Calculated properties

Li2Lu2Pd2SnSi in R3m (on the lattice of Li2Lu2Pd2SiGe) was studied in PET-OMat-S (machine-learned potential), where its polycrystalline shear modulus in the Voigt-Reuss-Hill approximation equals 53.42 GPa, its E_Hill equals 139.4 GPa, its elastic constant C11 equals 204.9 GPa, its elastic constant C12 equals 84.52 GPa, its elastic constant C13 equals 66.16 GPa and its elastic constant C33 equals 226.3 GPa.

RbLiWO4 in P6_3, no. 173 (same cell size and shape as RbLiCrO4) was studied in DFT-r2SCAN, where its polycrystalline shear modulus in the Voigt-Reuss-Hill approximation equals 10.38 GPa, its E_Hill equals 29.08 GPa, its elastic constant C11 equals 52.69 GPa, its elastic constant C12 equals 47.37 GPa and its elastic constant C13 equals 39.09 GPa.